Calculated properties

| Compound | Symmetry | Theory | Formation energy per atom [eV per atom] |
|---|---|---|---|
| B2PSb | R3m | PET-OMat-S+D3(BJ) (machine-learned potential) | 0.12 |
| ordered CuIn0.5Al0.5S1.5Te0.25Se0.25 | P1, No. 1 | DFT (r2SCAN) | -0.72 |